Simulation summary

compound  symmetry  case  method  remark  result
F<sub>2</sub>(ads) on β-Si<sub>3</sub>N<sub>4</sub>(0001), surface termination 6.0 OH/nm² + 6.0 NH/nm²  -  coverage 0.67 per nm², reacted: split into HF (with H from the surface, unbound) and F (on N), 1 F-F bond opened  ωB97M-V//r2SCAN+rVV10  not checked against measurements; the surface is metastable, as it has a lower form; other products may be lower  adsorption energy of the reacted state relative to the gas-phase molecule (negative if exothermic) -2.48 eV
O segregated at the fcc Cu Σ5 (210)[001] symmetric tilt GB  -  interstitial, 1.17 solute atoms per nm²  PBEsol + Landauer transport  the same calculation in r2SCAN missed its lab check on pure metals' clean boundaries  impurity-induced excess boundary resistance (resistance × area) 0.126 fΩ m²; RA 0.265 fΩ m²; average reflection probability R 23.5 %; specific Landauer conductance (per unit area) 0.8867 ×10¹⁵ S/m²
non-crystalline Al<sub>2</sub>O<sub>3</sub> layer over a non-crystalline SiO<sub>2</sub> underlayer  -  Al atom (bonded to 4 O at 1.70 to 1.93 Å; 2.6 Å from the defect's centre; 3.0 Å into the amorphous Al2O3 from the interface) at an O vacancy (charge +2; 0.6 Å into the amorphous Al2O3 from the interface) in a stack  PBEsol ΔSCF on HSE06 geometries  atoms' shifts narrowly missed their lab check; one small model of the interface; the frozen core made Al's shifts 12% off in test molecules  Al 2p core-electron binding energy shift (ΔCEBE), zeroed at the interior average of the amorphous Al<sub>2</sub>O<sub>3</sub> film without the defect 1.31 eV; Al 2p core-level shift in the initial-state approximation, relative to the average for atoms inside the amorphous Al<sub>2</sub>O<sub>3</sub> in the absence of the defect 1.23 eV; total minus initial-state Al 2p BE shift, both measured from the mean line inside the amorphous Al<sub>2</sub>O<sub>3</sub> with the defect absent 0.08 eV
(21-30)-plane 180° domain wall of wz-CdSe  -  an IDB* with a kink every 2½ cells, whose step moves those kinks, at -3% biaxial strain across the polar axis  r2SCAN+rVV10  not checked against measurements; small changes of the gap are unreliable  theoretical energy band gap (of a single domain, on the supercell's k-mesh) 0.99 eV; theoretical energy band gap (with the walls, on the supercell's k-mesh) 1.03 eV; upward shift of the valence band top from its single-domain position 0.01 eV; CBM relative to the single-domain CBM 0.05 eV
wz-AlN:Ca,Hf with 8.33% Ca and 8.33% Hf as percentages of all cation sites  -  (0001) film at -2% biaxial strain, one quasi-random Al40Ca4Hf4N48 cell  r2SCAN meta-GGA  not checked against measurements  a-axis lattice parameter 3.143 Å; c-axis lattice constant 5.130 Å
sinoite (disilicon dinitride oxide)  -  Cu interstitial defect  r2SCAN with HSE06 band edges  a lower state may be missing; the carriers may be the host's own; such peaks were too low in GaN  photoluminescence peak energy for radiative recombination of a valence-band hole with the defect in charge state -1 2.75 eV
adsorbed H atom on CH<sub>3</sub>C-precovered Rh(111), CH<sub>3</sub>C precoverage 6.0 × 10¹⁴ cm⁻²  -  1.01 nm² cell  rev-vdW-DF2  -  net atoms-in-molecules (AIM) charge of the adsorbate -0.17 e; ΔWF on adsorption 0.00 eV; highest adsorbate normal-mode frequency (harmonic approximation) 1108 cm-1
CH<sub>2</sub>CO/Pt(111)  -  -  detailed balance with unit sticking on rev-vdW-DF2  this method missed its lab check on binding energies  log10(k<sub>d</sub>/s⁻¹) for desorption at 200 °C -1.5; log10(k<sub>d</sub>/s⁻¹) for desorption at 300 °C 1.7; log10(k<sub>d</sub>/s⁻¹) for desorption at 400 °C 4.0
the gas-phase dissociation IrI → Ir + I  -  -  PBE0-D3(BJ)//ωB97X-D3(BJ)  not checked against measurements; includes a large, rough spin-orbit shift  bond dissociation energy at 0 K 2.60 eV
amorphous In-Ga-Zn-O (In:Ga:Zn = 1:1:4)  -  O atom (bonded to 2 Ga and 2 Zn; 2.75 Å from the defect) at an O vacancy holding one H (charge -1; as H on metal; the missing O was bonded to 2 Ga and 1 Zn; nearest metals Ga at 1.8 Å, Zn at 1.9 Å, Ga at 2.7 Å, Ga at 3.1 Å and Ga at 3.4 Å)  r2SCAN meta-GGA  such values missed their lab check; a learned potential made the glass; it may ionize in a larger cell; metals trap two of the electrons, and in HSE06 such forms are almost never as stable as charge +1  C_Q(¹⁷O) 3.75 MHz; quadrupolar asymmetry parameter η<sub>Q</sub> 0.35
monoclinic zirconium(IV) oxide  No. 14  C interstitial defect, charge -1, spin 1/2, about C1 symmetry  r2SCAN on HSE06 geometries  this charge is never the stable one  net spin magnetization summed over all C sites 0.56 electrons; net spin magnetization summed over all O sites 0.30 electrons; net spin magnetization summed over all Zr sites 0.14 electrons
gas-phase reaction GaCl(OiPr)2 → GaCl(OiPr) + OiPr  -  -  CCSD(T)//PBE0-D3(BJ)  not checked against measurements  DH_298 (bond dissociation enthalpy) 386.1 kJ mol⁻¹
CH<sub>2</sub>C* → CHC* + H* on Co(0001)  -  -  harmonic transition-state theory on RPBE//rev-vdW-DF2  -  log10 of the forward rate constant in s⁻¹ at 200 °C 5.3; log10 of the forward rate constant in s⁻¹ at 300 °C 6.6; log10 of the forward rate constant in s⁻¹ at 400 °C 7.5; log10 of the backward rate constant in site⁻¹ s⁻¹ at 300 °C and unit coverages 5.6
substitutional N on the O site in amorphous In-Zn-O (In:Zn = 1:1)  -  at an O site originally bonded to Zn at 1.97 Å, Zn at 1.98 Å, Zn at 2.02 Å, In at 2.21 Å, Fermi level at the conduction band minimum, against ½N2 and ½O2  HSE06 (relaxed in HSE06)  a learned potential made the glass; not checked against measurements, and a related check on crystals missed; one site in one model  defect formation energy E^f[X^q] for q = +1 5.29 eV; defect formation energy E^f[X^q] for q = 0 4.79 eV; defect formation energy E^f[X^q] for q = -1 4.10 eV
La-substituted wurtzite Al<sub>0.67</sub>Sc<sub>0.33</sub>N (16.7% cation-site substitution)  -  (0001) film at -2% biaxial strain, one quasi-random Al24Sc16La8N48 cell, single domain  r2SCAN+rVV10  not checked against measurements  elastic constant C<sub>11</sub> 210 GPa; elastic constant C<sub>12</sub> 130 GPa; elastic constant C<sub>13</sub> 117 GPa; elastic constant C<sub>33</sub> 221 GPa; elastic constant C<sub>44</sub> 60 GPa
dissociation of adsorbed CH<sub>3</sub>NCH<sub>2</sub> into adsorbed CH<sub>2</sub>NCH<sub>2</sub> and H on the Al/Co-terminated CoAl(110) surface  -  -  optB88-vdW//rev-vdW-DF2  not checked against measurements  reaction energy for separately adsorbed reactants and products -0.06 eV
Σ13 (320)[001] symmetric tilt grain boundary in rock-salt TiC  -  -  RPBE  not checked against measurements  GB energy 2.184 J m⁻²
O interstitial in amorphous In-Zn-O (In:Zn = 1:5)  -  at a site where it rests at charge 0 as a peroxide ion, with O bonded to In at 2.16 Å, In at 2.21 Å, and O bonded to Zn at 1.97 Å, Zn at 2.00 Å  HISS  a learned potential made the glass; not checked against measurements, and a related check on crystals missed; a single hole may be bound too weakly; one site in one model; a lower form of another sort isn't counted  effective correlation energy U -0.62 eV
gaseous WOF2  -  name: difluorooxotungsten  PBE0-D3(BJ)//ωB97X-D3(BJ)  -  electronic energy of the triplet state with respect to the singlet state 0.10 eV
amorphous SiO2 with 4.1 OH per nm²  -  bis(2,4-dimethylpentadienyl)ruthenium adsorbed on a full inhibitor layer of (dimethylamino)trimethylsilane (bound by SiMe3(NMe2) + H* → SiC3H9* + C2H7N; 2.8 per nm²), 1.45 nm² cell, gas at 10 Pa  transition-state theory on optB88-vdW//r2SCAN+rVV10  not checked against measurements; one patch of a glass that a learned potential made; the slab has a lower form; with estimated vibrations  log10 θ<sub>eq</sub> of the intact molecule at 250 °C, neglecting reactions -7.8
hydrolytic cleavage of the Si-Si bond of Si(SiH<sub>3</sub>)<sub>2</sub>(OH)-SiH<sub>3</sub> in liquid water (cluster model for Si)  -  no further explicit waters, etchant at 1 mol/L, direct path with no adduct  ωB97M-V/SMD//B3LYP-D4  this method missed its lab check; a structure keeps a stray imaginary mode  free energy of the pre-reaction complex with respect to the isolated reactants at 25 °C 7.8 kJ mol⁻¹
the reaction HBr* + O* → OH* + Br* on Mo/N-terminated β-Mo2N(001)  -  -  rev-vdW-DF2  this method missed its lab check; no saddle, as the path falls straight to the products  proposed-path barrier height with the reactants adsorbed far apart as the zero of energy 0.10 eV
wz-AlN:Mg,Ta with 25% Mg and 12.5% Ta as percentages of all cation sites  -  (0001) film at +2% biaxial strain, one quasi-random Al30Mg12Ta6N48 cell, uniform polarization reversal through the layered hexagonal structure  r2SCAN meta-GGA  not checked against measurements  ferroelectric switching energy barrier 113.3 meV per formula unit; energy offset of the reversed-polarization state from the starting state, without dopant migration -0.7 meV per formula unit; P<sub>s</sub> along c (ΔP/2) 110.9 μC cm⁻²
monoclinic HfO2  P21/c  F on O's site next to Ti on Hf's site, in its lowest form at each charge  r2SCAN meta-GGA  not checked against measurements  relaxation volume in charge state -1 with the Fermi level at the valence band maximum 3.2 Å^3; relaxation volume for q = -1, E<sub>F</sub> at the CBM 2.4 Å^3
elementary step CH<sub>3</sub>NH<sub>2</sub>* + * → CH<sub>2</sub>NH<sub>2</sub>* + H* on NiSi<sub>2</sub>(111) with Si termination  -  -  optB88-vdW//rev-vdW-DF2  the same calculation in rev-vdW-DF2 missed its lab check  E<sub>a</sub> from the adsorbed reactant 1.99 eV; TS energy vs. gas-phase reactant 0.92 eV
amorphous InGaZnO<sub>4</sub> cooled from the melt at 3 K/ps  -  Ga atom (bonded to 5 O; 2.14 Å from the defect) at an O vacancy (charge +2; the missing O was bonded to 3 Ga; nearest metals Ga at 1.7 Å, Ga at 2.1 Å, Ga at 2.7 Å, Ga at 2.7 Å and In at 3.3 Å)  r2SCAN meta-GGA  such values missed their lab check; a learned potential made the glass; includes a lasting rearrangement of the glass  ⁷¹Ga quadrupolar coupling constant C_Q -22.5 MHz; quadrupolar asymmetry parameter η<sub>Q</sub> 0.71
the reaction CH3C(CH)O* → CH3C(C)O* + H* on Mo(110)  -  -  r2SCAN+rVV10//rev-vdW-DF2  not checked against measurements  reaction energy for separately adsorbed reactants and products -0.37 eV
gas-phase reaction Ti(nPr)Cl3 → TiCl3 + nPr  -  -  a collision-limit estimate on CCSD(T)//PBE0-D3(BJ)  not checked against measurements  log10 of the upper-bound first-order rate constant (s⁻¹) in the high-pressure limit at 200 °C -5.1; log10 of the upper-bound first-order rate constant (s⁻¹) in the high-pressure limit at 300 °C -0.8; log10 of the upper-bound first-order rate constant (s⁻¹) in the high-pressure limit at 400 °C 2.2
substitutional N on the O site in amorphous Ga-Zn-O (Ga:Zn = 1:5)  -  at an O site originally bonded to Zn at 1.93 Å, Zn at 1.95 Å, Zn at 1.95 Å, Zn at 2.02 Å  DD-PBE0  a learned potential made the glass; not checked against measurements, and a related check on crystals missed; a single hole may be bound too weakly; one site in one model  trap depth E<sub>c</sub> − E<sub>t</sub> (0/+1) 1.97 eV; trap depth E<sub>c</sub> − E<sub>t</sub> (-1/0) 1.62 eV; trap level E<sub>t</sub> − E<sub>v</sub> (0/+1) 1.59 eV; trap level E<sub>t</sub> − E<sub>v</sub> (-1/0) 1.94 eV
ordered Hf<sub>0.5</sub>Zr<sub>0.5</sub>O<sub>2</sub>  No. 7  complex of an O vacancy and a H interstitial defect, polar orthorhombic phase, Hf and Zr in alternate (001) planes, charge -3, on the O site with 2 Zr at 2.04 to 2.16 Å and 1 Hf at 2.13 Å, atom: Zr with 1 H at 2.13 Å and 6 O at 2.14 to 2.85 Å, 2.0 Å from the defect  PBEsol ΔSCF on r2SCAN geometries  such values missed their lab check, which had only other elements; less sure, as charge may have moved towards the hole  ΔE<sub>B</sub>(Zr 3d) relative to the perfect crystal -2.71 eV
one N atom filling a single Pt vacancy 1.0 Å beneath the Si-terminated (011) facet of PtSi  -  axes b < a < c, N relaxes off the site  rev-vdW-DF2  this method missed its lab check on pure metals  ΔE<sub>sub</sub> (N from NH<sub>3</sub>(g) − 3/2 H<sub>2</sub>(g), Pt to Pt(s)) 2.12 eV; segregation energy relative to the equivalent site 4.0 Å below the surface (negative if this site is favored) 0.09 eV
gas-phase reaction AlClF2 → AlF2 + Cl  -  -  a collision-limit estimate on ωB97M(2)//PBE0-D3(BJ) with Lindemann falloff  not checked against measurements  log₁₀ k<sub>ub</sub> (s⁻¹), upper bound at T = 300 °C and p(N<sub>2</sub>) = 100 Pa -29.8